| formula | symmetry | system | theory | remark | result | measured |
|---|---|---|---|---|---|---|
| Al2Ga3NP4 | R3m | - | GFN1-xTB (tight binding) | - | volume 20.3 Å³/atom | - |
| L12 Pt3Ga | Pm-3m | - | SevenNet-0 (machine-learned potential) | without LO-TO splitting | highest zone-center phonon frequency 145 cm-1 | - |
| HfVF7 | P21 | - | PBE+U | - | net magnetic moment 0.22 μB/atom | - |
| ZnAl | P4/mmm | - | PBE | without LO-TO splitting | highest zone-center phonon frequency 185 cm-1 | - |
| TiCs2PCl | P-6m2 | - | r2SCAN | - | net magnetic moment 0.38 μB/atom | - |
| In7Cu2Ag2Au | P2 | biaxial ε∥ = -1%, (001) plane | PBEsol | doubtful | energy relative to the unstrained cell 1.987 meV/atom | - |
| MnSe | R-3m | - | PBEsol | - | computed band gap 0.35 eV | MnSe (NaCl type, Fm-3m): band gap = 2.5 eV |
| Al3CuCo2W2 | Pmmm | at p = 4 GPa | PBEsol | - | volume 12.9 Å³/atom | - |